With r2SCAN with HSE06 band edges, we obtain for Fe on Nb's site in Sr2GaNbO6 (space group I4/m) (in the growth that favours it most) (remark: further charges may be stable) an E_f(q = -3, EF = E_VBM) of 9.53 eV.
Calculations on Gd at the Tb position in Rb2TbYO4 (space group P-3m1) (in the growth limit that most favours this defect) with r2SCAN with HSE06 band edges yield an E_f(q = 0, EF = E_VBM) of 0.01 eV.
Calculations on a Sn-on-Sb antisite in BiSnSbO6 (space group P-31c) (in the growth limit that most favours this defect) with r2SCAN with HSE06 band edges yield an E_f(q = -1, EF = E_VBM) of 1.87 eV.
With r2SCAN+rVV10 with HSE06 band edges, we obtain for Si at the vanadium position in AgVO3·H2O (space group Pnma) (in the growth limit that most favours this defect) (remark: further charges may be stable) an E_f(q = +1, EF = E_VBM) of 3.00 eV, an E_f(q = 0, EF = E_VBM) of 2.00 eV and an E_f(q = -1, EF = E_VBM) of 3.34 eV.
With r2SCAN with HSE06 band edges, we obtain for interstitial H in Ba2BiO4 (space group P1) (in the growth that favours it most) (remark: further charges may be stable) an E_f(q = +1, EF = E_VBM) of 0.44 eV and an E_f(q = -1, EF = E_VBM) of 1.45 eV.
Calculations on W at the As position in CaAs2O6 (space group P-31m) (in the growth limit that most favours this defect) with r2SCAN with HSE06 band edges (remark: further charges may be stable) yield an E_f(q = +1, EF = E_VBM) of -1.89 eV and an E_f(q = 0, EF = E_VBM) of 1.89 eV.
Calculations on O vacancy in WO3 (space group P-421m) (site 4e at 0.24 0.74 0.51, in the growth that favours it most) with r2SCAN with HSE06 band edges (remark: further charges may be stable; The perfect crystal gains by a distortion that a defect or a carrier set off in another calculation, so it is probably unstable at 0 K, and these numbers are for the undistorted form) yield an E_f(q = +1, EF = E_VBM) of -1.20 eV and an E_f(q = 0, EF = E_VBM) of 1.27 eV.
Calculations on a missing O atom in Aurivillius-phase SrBi2Nb2O9 (space group Cmc21) (Wyckoff position 4a at (0, 0.3, 0.46), chemical potentials most favourable to the defect) with r2SCAN with HSE06 band edges (remark: further charges may be stable) yield an E_f(q = +1, EF = E_VBM) of -0.69 eV.
With r2SCAN with HSE06 band edges, we obtain for Sn at the Bi position in AgBiCr2O8 (space group I-4) (host decomposition products as atomic reservoirs) (remark: further charges may be stable; By its imaginary polar vibration the perfect crystal would distort at 0 K, and these numbers are for the undistorted form) an E_f(q = +1, EF = E_VBM) of 0.32 eV.
With r2SCAN with HSE06 band edges, we obtain for C at the N position in Tb3ONSe2 (space group C2/m) (in the growth limit that most favours this defect) an E_f(q = +3, EF = E_VBM) of 0.31 eV.
Calculations on Mn at the Cu position in AgCuAl2Te4 (space group I-4) (in the growth limit that most favours this defect) with r2SCAN+rVV10 with HSE06 band edges yield an E_f(q = +1, EF = E_VBM) of -0.39 eV and an E_f(q = 0, EF = E_VBM) of 1.37 eV.
With r2SCAN with HSE06 band edges, we obtain for a N-on-S antisite in Y3ONS2 (space group C2/m) (Wyckoff position 4i (0.22, 0, 0.15), at the chemical potential limit that most favours the defect) an E_f(q = 0, EF = E_VBM) of 2.76 eV and an E_f(q = -1, EF = E_VBM) of 3.66 eV.
Calculations on I on Te's site in BeTe (space group F-43m) (in the growth that favours it most) with r2SCAN with HSE06 band edges (remark: further charges may be stable) yield an E_f(q = -1, EF = E_VBM) of 5.23 eV.
Calculations on Ni at the Hf position in Hf2(CN2)N2 (space group P-3m1) (host decomposition products as atomic reservoirs) with r2SCAN with HSE06 band edges yield an E_f(q = -4, EF = E_VBM) of 12.77 eV.
Calculations on interstitial O in Bi7Ta3O18 (space group P1) (in the growth limit that most favours this defect) with r2SCAN with HSE06 band edges (remark: further charges may be stable) yield an E_f(q = -1, EF = E_VBM) of 3.18 eV and an E_f(q = -2, EF = E_VBM) of 4.06 eV.
Calculations on Hf at the Ti position in anatase TiO2 (space group I41/amd) (in the growth limit that most favours this defect) with r2SCAN with HSE06 band edges (remark: further charges may be stable) yield an E_f(q = 0, EF = E_VBM) of 0.42 eV.